Q: What does r2SCAN+rVV10 give for PbBrCl (Pnma)?
A: The rms vibrational amplitude of lead along a single axis at T = 298 K is 0.156 angstrom, the rms vibrational amplitude of bromine along a single axis at T = 298 K is 0.133 angstrom and the rms vibrational amplitude of chlorine along a single axis at T = 298 K is 0.125 angstrom.

Q: What does r²SCAN give for gallogermanate bromide sodalite (Na$_{4}$Ga$_{3}$Ge$_{3}$O$_{12}$Br)?
A: The rms vibrational amplitude of sodium along a single axis at T = 298 K is 0.133 angstrom, the rms vibrational amplitude of gallium along a single axis at T = 298 K is 0.092 angstrom, the rms vibrational amplitude of germanium along a single axis at T = 298 K is 0.088 angstrom, the rms vibrational amplitude of oxygen along a single axis at T = 298 K is 0.117 angstrom and the rms vibrational amplitude of bromine along a single axis at T = 298 K is 0.158 angstrom.

Task: estimate the r2SCAN+rVV10 result for Cs6CaS4 (P63mc).
Answer: rms vibrational amplitude of cesium along a single axis at T = 298 K 0.176 angstrom, rms vibrational amplitude of calcium along a single axis at T = 298 K 0.134 angstrom and rms vibrational amplitude of sulfur along a single axis at T = 298 K 0.156 angstrom

Q: What does r²SCAN give for tetragonal CaRu$_{2}$P$_{2}$ (I4/mmm)?
A: The rms vibrational amplitude of calcium along a single axis at T = 298 K is 0.089 angstrom, the rms vibrational amplitude of ruthenium along a single axis at T = 298 K is 0.064 angstrom and the rms vibrational amplitude of phosphorus along a single axis at T = 298 K is 0.072 angstrom.

Task: estimate the r2SCAN+U result for BiNi2InO6 (R3).
Answer: rms vibrational amplitude of bismuth along a single axis at T = 298 K 0.057 angstrom, rms vibrational amplitude of nickel along a single axis at T = 298 K 0.066 angstrom, rms vibrational amplitude of indium along a single axis at T = 298 K 0.065 angstrom and rms vibrational amplitude of oxygen along a single axis at T = 298 K 0.074 angstrom

Task: estimate the r2SCAN+U result for monoclinic Rb$_{2}$NaMnO$_{4}$ (P2$_{1}$/m).
Answer: rms vibrational amplitude of rubidium along a single axis at T = 298 K 0.144 angstrom, rms vibrational amplitude of sodium along a single axis at T = 298 K 0.121 angstrom, rms vibrational amplitude of manganese along a single axis at T = 298 K 0.102 angstrom and rms vibrational amplitude of oxygen along a single axis at T = 298 K 0.144 angstrom

Task: estimate the r²SCAN result for cubic ZrB$_{12}$ (Fm-3m).
Answer: rms vibrational amplitude of zirconium along a single axis at T = 298 K 0.070 angstrom and rms vibrational amplitude of boron along a single axis at T = 298 K 0.063 angstrom

Q: What does r2SCAN+U give for HoFeO3 (Pnma)?
A: The rms vibrational amplitude of holmium along a single axis at T = 298 K is 0.067 angstrom, the rms vibrational amplitude of iron along a single axis at T = 298 K is 0.062 angstrom and the rms vibrational amplitude of oxygen along a single axis at T = 298 K is 0.075 angstrom.

Task: estimate the r2SCAN+rVV10 result for HgP2 (R3m).
Answer: rms vibrational amplitude of mercury along a single axis at T = 298 K 0.232 angstrom and rms vibrational amplitude of phosphorus along a single axis at T = 298 K 0.120 angstrom

Q: What does r²SCAN give for hexagonal MnTa$_{4}$S$_{8}$ (P6$_{3}$/mmc)?
A: The rms vibrational amplitude of manganese along a single axis at T = 298 K is 0.091 angstrom, the rms vibrational amplitude of tantalum along a single axis at T = 298 K is 0.066 angstrom and the rms vibrational amplitude of sulfur along a single axis at T = 298 K is 0.074 angstrom.

Q: What does r²SCAN give for antiperovskite Sc$_{3}$InN?
A: The rms vibrational amplitude of scandium along a single axis at T = 298 K is 0.070 angstrom, the rms vibrational amplitude of indium along a single axis at T = 298 K is 0.072 angstrom and the rms vibrational amplitude of nitrogen along a single axis at T = 298 K is 0.067 angstrom.

Task: estimate the r²SCAN result for GaAl3N4 (P-43m).
Answer: rms vibrational amplitude of gallium along a single axis at T = 298 K 0.055 angstrom, rms vibrational amplitude of aluminum along a single axis at T = 298 K 0.056 angstrom and rms vibrational amplitude of nitrogen along a single axis at T = 298 K 0.059 angstrom